Formula & Space group & Method & Drude plasma frequency [eV] & r.m.s. Fermi speed [×10⁵ m/s] & ρ·λ [×10⁻¹⁶ Ω m²] & Minimum plasma frequency [eV] & ħω_p (max) [eV] & Resistivity–mean free path product along the best axis [×10⁻¹⁶ Ω m²] \\
\hline
Ta4N5 & I4/m, No. 87 & r2SCAN & 5.35 & 8.68 & 15.6 & 2.97 & 8.26 & 7.16 \\